Simulation summary

## low-density amorphous InGaZnO4 (4.75 g/cm³), O atom (bonded to 1 In, 1 Ga and 1 Zn; 3.04 Å from the defect) at an O vacancy holding two H (charge 0; as two H on metals; the missing O was bonded to 2 In and 1 Zn; nearest metals In at 2.1 Å, In at 2.5 Å, Zn at 2.5 Å, Zn at 2.6 Å and Zn at 3.7 Å)
r2SCAN meta-GGA results
remark: such values missed their lab check; a learned potential made the glass
electric quadrupole coupling constant C_Q of the O-17 nucleus: 5.65 MHz
quadrupolar asymmetry: 0.17

## a-InGaZnO (In:Ga:Zn = 1:2:1), O atom (bonded to 2 In and 1 Ga; 3.45 Å from the defect) at an O vacancy holding two H (charge +2; as one H on metal and a hydroxyl; the missing O was bonded to 2 In, 1 Ga and 1 Zn; nearest metals Zn at 2.0 Å, Ga at 2.1 Å, In at 2.5 Å, In at 2.9 Å and Ga at 3.2 Å)
HSE06 on r²SCAN geometries results
remark: such values missed their lab check; a learned potential made the glass
electric quadrupole coupling constant C_Q of the O-17 nucleus: 5.15 MHz

## amorphous indium zinc oxide with an atomic In:Zn ratio of 1:5, O atom (bonded to 1 In and 3 Zn; 3.27 Å from the defect) at an O vacancy (charge 0; the missing O was bonded to 4 Zn; nearest metals Zn at 1.4 Å, Zn at 1.7 Å, Zn at 2.1 Å, Zn at 2.5 Å and Zn at 3.6 Å)
r2SCAN meta-GGA results
remark: such values missed their lab check; a learned potential made the glass
electric quadrupole coupling constant C_Q of the O-17 nucleus: -2.04 MHz
quadrupolar asymmetry: 0.53

## amorphous In2O3, O atom (bonded to 4 In; 3.31 Å from the defect) at interstitial H (charge +1; as a hydroxyl; nearest metals In at 2.5 Å, In at 2.5 Å, In at 2.6 Å, In at 2.7 Å and In at 2.8 Å)
r2SCAN meta-GGA results
remark: such values missed their lab check; a learned potential made the glass
electric quadrupole coupling constant C_Q of the O-17 nucleus: -1.69 MHz
quadrupolar asymmetry: 0.55

## amorphous Ga-Zn oxide (Ga:Zn = 1:5), O atom (bonded to 1 Ga and 3 Zn; 2.44 Å from the defect) at an O vacancy holding one H (charge -1; as H on metal; the missing O was bonded to 2 Ga and 1 Zn; nearest metals Ga at 1.7 Å, Zn at 1.8 Å, Ga at 2.5 Å, Zn at 3.1 Å and Zn at 3.3 Å)
LAK on r²SCAN geometries results
remark: such values missed their lab check; a learned potential made the glass; metals trap two of the electrons, and in HSE06 such forms are almost never as stable as charge +1; the sign means little, as η is near 1
electric quadrupole coupling constant C_Q of the O-17 nucleus: 3.10 MHz

## amorphous In-Ga-Zn oxide (In:Ga:Zn = 4:2:3), O atom (bonded to 3 In and 1 Ga; 3.00 Å from the defect) at an O vacancy (charge +2; the missing O was bonded to 2 In and 1 Ga; nearest metals In at 2.3 Å, In at 2.3 Å, Ga at 2.4 Å, Zn at 2.6 Å and Zn at 3.4 Å)
r2SCAN meta-GGA results
remark: such values missed their lab check; a learned potential made the glass
electric quadrupole coupling constant C_Q of the O-17 nucleus: 2.39 MHz
quadrupolar asymmetry: 0.71

## a-InGaZnO (In:Ga:Zn = 3:1:2), O atom (neighbours Zn at 1.88 Å (which has 4 O), Zn at 2.14 Å (4 O), In at 2.16 Å (6 O), In at 2.23 Å (5 O); 2.4 Å from the defect) at interstitial H (charge -1; as H on metal; nearest metals Zn at 1.8 Å, In at 1.9 Å, In at 2.8 Å, Zn at 3.1 Å and Ga at 3.3 Å)
r2SCAN meta-GGA results
remark: such values missed their lab check; a learned potential made the glass; usually not the lowest form at this charge
electric quadrupole coupling constant C_Q of the O-17 nucleus: 2.52 MHz
quadrupolar asymmetry: 0.43

## amorphous indium zinc oxide with an atomic In:Zn ratio of 1:3, O atom (bonded to 1 In and 3 Zn at 2.02 to 2.17 Å) (the higher in coupling of 2 such), no defects, quench #4
HSE06 on r²SCAN geometries results
remark: such values missed their lab check; a learned potential made the glass
electric quadrupole coupling constant C_Q of the O-17 nucleus: 3.45 MHz